## 2H-molybdenum disulphide (P6₃/mmc, No. 194), F–O complex (F_S–O_S), 2H polytype, lattice fixed to experiment, defect charge 0, point group Cs
GGA-PBEsol results
average distance between the defect O atom and 3 neighboring Mo atoms: 2.033 Å
average distance between the defect F atom and 2 neighboring Mo atoms: 2.143 Å